Simulation summary

BaSrBiSbO6 in R3 was studied in hybrid DFT (HSE06), where its calculated smallest valence-to-conduction band separation at the same k-point equals 3.99 eV, its calculated Eg (with SOC) equals 2.81 eV and its calculated spin-orbit-corrected direct band-gap energy equals 3.70 eV.
Within hybrid DFT (HSE06), Mg2TaMoO6 in R3 is found to have a calculated smallest valence-to-conduction band separation at the same k-point of 3.15 eV.
Within DFT (r2SCAN), BaPdSeO6 in P312 is found to have a calculated smallest valence-to-conduction band separation at the same k-point of 1.94 eV.
Within GW (G0W0@r2SCAN), LiH2AsO4 in Pna21 is found to have a calculated smallest valence-to-conduction band separation at the same k-point of 8.07 eV, a Z factor at the valence band edge of 0.80, a quasiparticle weight at the conduction band minimum of 0.86, a calculated Eg (with SOC) of 8.07 eV and a calculated spin-orbit-corrected direct band-gap energy of 8.07 eV.